Task: estimate the r²SCAN, from the Fermi surface result for Ta₃S₂ [Aem2].
Answer: average Drude plasma frequency 0.58 eV

Q: What does r²SCAN, from the Fermi surface give for Ti₄CN₃ [R-3m]?
A: The average Drude plasma frequency is 6.15 eV.

Q: What does r²SCAN, from the Fermi surface give for ZrTi [P-6m2]?
A: The average Drude plasma frequency is 3.77 eV.

Q: What does r²SCAN, from the Fermi surface give for Li2Si [R-3m]?
A: The average Drude plasma frequency is 4.15 eV.

Task: estimate the r²SCAN, from the Fermi surface result for NdOs2 [P63/mmc].
Answer: average Drude plasma frequency 3.86 eV

Task: estimate the r²SCAN, from the Fermi surface result for TaBeSi [P63/mmc].
Answer: average Drude plasma frequency 5.71 eV

Task: estimate the r²SCAN+rVV10, from the Fermi surface result for LaMg₂Bi₂ [P-3m1].
Answer: average Drude plasma frequency 3.24 eV

Task: estimate the r²SCAN, from the Fermi surface result for PaRhSn [P-62m].
Answer: average Drude plasma frequency 2.06 eV

Q: What does r²SCAN, from the Fermi surface give for Rh₄Pd₄Ge [I4/mmm]?
A: The average Drude plasma frequency is 4.62 eV.

Task: estimate the r²SCAN, from the Fermi surface result for C40 TaSi2 [P6222].
Answer: average Drude plasma frequency 3.65 eV
Experiment gives TaSi2 (P6222) a plasma energy of 2.6 eV (optical).

Q: What does r²SCAN, from the Fermi surface give for CuAg2Zn3 [P4/mmm]?
A: The average Drude plasma frequency is 8.93 eV.

Q: What does r²SCAN, from the Fermi surface give for PdSi₂ [Fm-3m]?
A: The average Drude plasma frequency is 5.98 eV.

Task: estimate the r²SCAN, from the Fermi surface result for KBaBiNbO₆ [F-43m].
Answer: average Drude plasma frequency 3.00 eV

Q: What does r²SCAN, from the Fermi surface give for HfTa₃N₄ [P-6m2]?
A: The average Drude plasma frequency is 3.61 eV.

Task: estimate the r²SCAN, from the Fermi surface result for LiNd₂Te₈Se₂ [P-4m2].
Answer: average Drude plasma frequency 7.04 eV

Task: estimate the r²SCAN, from the Fermi surface result for SrAlO₃ [Pm-3m].
Answer: average Drude plasma frequency 3.02 eV

Q: What does r²SCAN, from the Fermi surface give for ZnSb₃O₈ [Immm]?
A: The average Drude plasma frequency is 3.19 eV.

Q: What does r²SCAN, from the Fermi surface give for Ta₃Te₄ [P6₃/m]?
A: The average Drude plasma frequency is 1.95 eV.

Q: What does r²SCAN+rVV10, from the Fermi surface give for rutile niobium dioxide?
A: The average Drude plasma frequency is 4.63 eV.

Task: estimate the r²SCAN+rVV10, from the Fermi surface result for Hf₄S₇Cl [P3m1].
Answer: average Drude plasma frequency 2.19 eV

Q: What does r²SCAN, from the Fermi surface give for MgAl₄ [I4/mmm]?
A: The average Drude plasma frequency is 9.56 eV.

Task: estimate the r²SCAN, from the Fermi surface result for Mg₂NTe [P6₃/mmc].
Answer: average Drude plasma frequency 5.64 eV

Q: What does r²SCAN, from the Fermi surface give for ScNiH₃ [Cmcm]?
A: The average Drude plasma frequency is 3.95 eV.

Q: What does r²SCAN, from the Fermi surface give for Mn2PdAl2B2 [Cmmm]?
A: The average Drude plasma frequency is 3.54 eV.

Task: estimate the r²SCAN+rVV10, from the Fermi surface result for Au₂Bi₃ [P6₃/mmc].
Answer: average Drude plasma frequency 5.91 eV

Task: estimate the r²SCAN, from the Fermi surface result for PtZn₄ [Cm].
Answer: average Drude plasma frequency 4.29 eV

Q: What does r²SCAN, from the Fermi surface give for Mg₃Cd₅SbN [P4mm]?
A: The average Drude plasma frequency is 4.31 eV.

Q: What does r²SCAN, from the Fermi surface give for Sc₂NiS [Cmcm]?
A: The average Drude plasma frequency is 3.29 eV.

Task: estimate the r²SCAN+rVV10, from the Fermi surface result for Sn2SbAs3 [I4/mmm].
Answer: average Drude plasma frequency 8.59 eV

Task: estimate the r²SCAN, from the Fermi surface result for Pa₅Ni₄In [P4/m].
Answer: average Drude plasma frequency 2.92 eV

Task: estimate the r²SCAN, from the Fermi surface result for BiCu3S4 [Pmn21].
Answer: average Drude plasma frequency 2.14 eV

Task: estimate the r²SCAN, from the Fermi surface result for HoScHg [Pnma].
Answer: average Drude plasma frequency 1.51 eV